Computed values

Fe-Pt-Pd-Ni compound Fe2Pt3PdNi2 in Pmm2 by DFT (PBEsol) => DOS within ~0.2 eV of EF 0.919 states/eV per atom, spin polarisation of the electronic states near the Fermi level -52.56 %, largest local spin magnetic moment μ_spin 3.096 μB
pyrite-type platinum dibismuthide by LAK => DOS within ~0.4 eV of EF 0.372 states/eV per atom, ΔE (vs. P31m phase) -21.54 meV per atom
ordered Al0.625Ga0.375N in P-4, ε_biax = -3.6% in the (100) plane by PBE+D4 => E_strain 26.06 meV per atom, mean in-plane normal stress in the tension-positive convention -11.31 GPa
ZrVSe4 in P4/mmm by DFT (PBE) => net magnetic moment μ 0.33 μB/atom
ordered Cd0.25Zn0.75S0.875Se0.125 in P3m1, ε_biax = -0.8% in the (0001) plane by DFT (PBEsol) (remark: doubtful) => out-of-plane strain ε⊥ for the (0001) orientation 0.574 %
ordered Hf0.5Zr0.5TiNbN3 in P3m1, ε_biax = +2.4% in the (0001) plane by MACE-MPA-0 (machine-learned potential) => mean atomic volume 11.1 Å3/atom
Al-Cu compound AlCu in P4/mmm by WC => computed band gap Eg 0.00 eV [measured: AlCu (C2/m): band gap 0 eV (metallic, no gap)]
In2NSb in P-4m2 by DFT (PBEsol) (remark: doubtful) => DOS within ~0.2 eV of EF 0.425 states/eV per atom, average electron speed at the Fermi level 5.468 10⁵ m/s
InGa4Sb5 in I-4m2 by PET-OMAD-S+D3(BJ) (machine-learned potential) => lowest ω_opt(Γ) (< 0 if imaginary) 33.64 cm-1
Cs3ZnCl5 (cesium zinc chloride) in I4/mcm, +1% axial strain in the [100] direction by HSE06@PBE => computed band gap Eg 5.85 eV
W2Mo2SSe7 in P3m1, -1% biaxial strain in the (0001) plane by PBE+D3(BJ) => mean atomic volume 19.2 Å3/atom
Na4Ag4Se2TeS in I4mm, +1.6% uniaxial strain along [100] by MACE-MPA-0 (machine-learned potential) => E_strain 0.485 meV per atom, uniaxial stress (tension positive) 0.412 GPa
Pb3Sn2ZnS6 (lead tin zinc sulfide) in P4mm, under 1 GPa by HSEsol => computed minimum direct band gap 0.488 eV
ZnReS4 (zinc rhenium sulfide) in P2/m, under 12 GPa by DFT (PBE) => computed band gap Eg 0.00 eV
TiSnSe4 (titanium tin selenide) in P-3m1 by rev-vdW-DF2 => computed band gap Eg 0.00 eV
CdSn2O3 in C2/m, -2.4% uniaxial strain along [010] by DFT (r2SCAN) => distance from Sn to its farthest first-shell neighbor 2.214 angstrom, strain averaged over the two transverse directions 0.557 %
β-tridymite silicon dioxide in P6_3/mmc, ε_biax = +2% in the (0001) plane by DFT (PBEsol) => out-of-plane strain ε⊥ for the (0001) orientation -1.423 %
Zr4Hf3N7 (zirconium hafnium nitride) in C2/m, ε_biax = +3% in the (001) plane by DFT (r2SCAN) => DOS within ~0.4 eV of EF 0.294 states/eV per atom, E_strain 31.71 meV per atom, mean in-plane normal stress in the tension-positive convention 14.05 GPa
Sc3AlO6 (scandium aluminum oxide) in R3 by MACE-MPA-0 (machine-learned potential) => mean atomic volume 11.1 Å3/atom
CaTaNbO6 (calcium tantalum niobium oxide) in F-43m by DFT (PBEsol) => electron band mass 0.37 m_e
Ge3Si3N8 in P-6 by DFT (r2SCAN) => average electronic part of the relative permittivity 4.393
ordered Cd0.5Hg0.5Se0.5Te0.5 in P3m1 by DFT (PBEsol) => formation energy per atom -0.31 eV atom⁻¹
As6GaIn6P in Imm2 by SevenNet-0+D3(BJ) (machine-learned potential) => formation energy per atom -0.18 eV atom⁻¹
CGeSiSn in Pmm2, under 15 GPa by DFT (PBEsol) => a-axis length 3.035 angstrom, lattice parameter b 3.959 angstrom, c 5.243 angstrom, theoretical density 6.099 g/cc, average distance from each atom to its closest neighbor 2.036 angstrom, distance from carbon to the closest atom in its first coordination shell 1.833 angstrom
PdCoNi6 in P4/mmm by SevenNet-l3i5 (machine-learned potential) => isotropic shear modulus μ (Hill approximation) 74.32 GPa, isotropic Young's modulus in the Voigt–Reuss–Hill (VRH) scheme 200.5 GPa, c11 281.2 GPa, c12 189.8 GPa, c13 189.3 GPa, c33 287.7 GPa
Fe-Co-Ni compound Fe3Co2Ni3 in P-4m2 by DFT (PBEsol) => mean atomic volume 10.8 Å3/atom
Ba2SnTiO6 (barium tin titanium oxide) in Fm-3m, uniaxial ε_[110] = -3%, ε⊥ = 0 by rigid-ion Morse (force field) => E_strain 11.89 meV per atom, uniaxial stress (tension positive) -9.780 GPa
Cu2In5 in I4/mmm, at 6 GPa by DFT (PBE) => volume change -9.625 %
Zr4CoPt3Si4 (zirconium cobalt platinum silicide) in Pm by DFT (r2SCAN) => DOS within ~0.4 eV of EF 0.400 states/eV per atom
Ti-Co-Cu-Al compound TiCoCuAl in P4mm by DFT (PBE) => mean atomic volume 13.1 Å3/atom
ordered Mg0.75Zn0.25O in Cm by SevenNet-l3i5 (machine-learned potential) => formation energy per atom -2.33 eV atom⁻¹
MoS3Se3W2, atomically thin sheet, +2% equibiaxial in-plane strain by PBE0@PBE => computed band gap Eg 2.53 eV